Mn3WO6 (space group R-3) by r2SCAN+U (remark: the magnetic order is undecided) => magnetic moment 0.50 μB per atom
PbTiO4 (space group P4/n) by r2SCAN+rVV10 => volume per atom 15.0 Å3/atom
LuPdGa2 (space group Cmcm) by r²SCAN => B_0 114 GPa
SmRh3Si2 (space group P6/mmm) by r²SCAN => E_form -1.09 eV atom⁻¹
Mo24GaSi7 (space group Im-3) by r²SCAN => B_0 263 GPa
Cd2GeAs4 (space group Pnma), O_i by the study of a defect (r2SCAN, against HSE06's band edges) => mid-gap defect formation energy in the most favourable chemical-potential limit 1.52 eV, interstitial formation energy at mid-gap (elemental reference) -1.13 eV
ScSn3 (space group Cmcm) by r²SCAN => magnetic moment 0.00 μB per atom
PbIBr2 (space group C2/m), (100) surface by r2SCAN+rVV10 (remark: about 0.4 eV less on a face of like energy) => semi-local DFT electron affinity (EA) 4.62 eV, ionisation potential from a semi-local functional 6.43 eV
Sc6ReO12 (space group R-3) by r²SCAN (remark: the magnetic order is undecided) => magnetic moment 0.00 μB per atom
Mg4PtCu (space group I422) by r²SCAN => volume per atom 18.1 Å3/atom
Ga(NO2)(NO3)4 (space group I-4) by a fit to the RPA's screening (on r2SCAN's bands) => inverse screening length 1.38 Å⁻¹
Zn2SnGeN4 (space group Pc) by r²SCAN => magnetic moment 0.00 μB per atom